Calculated properties

At the PBE0-D3(BJ)//ωB97X-D3(BJ) level, dissociative electron attachment to gas-phase MgHCl yielding H⁻ and MgCl (remark: not checked against measurements) shows a thermochemical threshold energy at 0 K of 2.17 eV. According to B2GP-PLYP-D3(BJ)//ωB97X-D3(BJ), the gas-phase dissociative electron attachment e⁻ + AsPhCl2 → AsCl2⁻ + Ph (remark: not checked against measurements; a ground state's spin is unsure) has a thermochemical threshold energy at 0 K of 1.47 eV.